Calculations on a (110)-oriented surface of half-Heusler CoTiSb (slab thickness = 8.3 Å) with DFT (PBE) yield a calculated minimum direct band gap of 0.278 eV.
Calculations on a 2D form of 1T-HfSe₂ (layer count 3) with PBE+D3(BJ) yield an average nearest-neighbor distance of 2.671 Å, a thickness d from the bottommost to the topmost atom of 15.37 Å and a mean layer spacing of 6.095 Å.
Calculations on a neutral magnesium vacancy (V(Mg)) in MnMgO₃ ilmenite (supercell size: 40 atoms) with DFT (PBEsol) yield a mean radial displacement of the defect's first coordination shell (positive outward) of 0.103 Å and a maximum host-atom displacement of 0.171 Å.
With DFT (r2SCAN), we obtain for a (112̄0)-oriented surface of HgMgSeTe (R3m) (slab thickness = 11.1 Å) (remark: doubtful: it includes the strain energy of another functional's geometry) a γ_surf of 0.27 J/m².